Calculated properties

## amorphous-phase InGaZnO4, O atom (neighbours Ga at 1.92 Å (which has 6 O), In at 2.10 Å (6 O), In at 2.12 Å (6 O)), sample 6, generated by quenching, no defect introduced, smeared by 1 eV, energy axis anchored to the peak position measured for ZnO
r²SCAN with half a core hole results
remark: not checked against measurements; a learned potential made the glass
O K-edge absorption intensity at the top of peak 1 of 2 (as a cross section): 0.87 Mb
X-ray absorption cross-section σ at the 2nd of 2 O K-edge peaks: 1.11 Mb